At the optB88-vdW level, As3GaIn2 [P3m1, #156] (remark: doubtful: it includes the strain energy of another functional's geometry) shows a ΔHf of -0.19 eV/atom.
At the GGA-PBE level, BiMn2VO7 [Cm] (-1% biaxial strain in the (001) plane) shows an effective mass of electrons of 1.11 m_0.
At the GGA-PBEsol level, Mg4ZnO5 [R-3m] (-1.5% uniaxial strain along [0001], other dimensions held) shows a calculated min. direct gap of 3.519 eV.
According to GGA-PBE, O8Si3Sn [Fmm2, #42] (remark: doubtful: it includes the strain energy of another functional's geometry) has a ΔHf of -2.29 eV/atom.
At the GGA-PBE level, AgAuPd6Sn4 [C2/m, #12] (+2% biaxial strain in the (001) plane) shows an average DOS within approximately ±0.4 eV of the Fermi level of 0.347 states/eV per atom.
At the PBE+U level, GdB2C2 [P4/mbm] shows a ΔHf of -0.41 eV/atom.
According to PBE+U, AgNi2O8V2 [P21/c, #14] has a ΔHf of -1.70 eV/atom.
At the SevenNet-0+D3(BJ) (machine-learned potential) level, CdP2 [P21/c, #14] shows a ΔHf of -0.08 eV/atom.
At the GGA-PBEsol level, Hf2N3V [P21/m, #11] (no spin) shows an average DOS within approximately ±0.4 eV of the Fermi level of 0.455 states/eV per atom and a ΔE with respect to the FM-initialized state of -26.47 meV per V atom.
At the PBEsol+D3(BJ) level, Bi3SbTe6 [Pm, #6] (+1.5% biaxial strain in the (001) plane) (remark: doubtful: it includes the strain energy of another functional's geometry) shows a total energy per atom referenced to zero strain of 7.609 meV/atom.
At the GGA-PBEsol level, GeS3SeSn [P1, #1] (-1.5% uniaxial strain along [001]) shows an a of 5.736 Å, a b lattice parameter of 5.844 Å, a c lattice constant of 6.127 Å, a density of 3.866 g/cc, a nearest-neighbor distance averaged over all atoms of 2.285 Å and a distance from tin to the closest atom in its first coordination shell of 2.421 Å.
At the PET-OMat-S (machine-learned potential) level, Al2As3In2P [Pm, #6] shows a ΔHf of -0.36 eV/atom.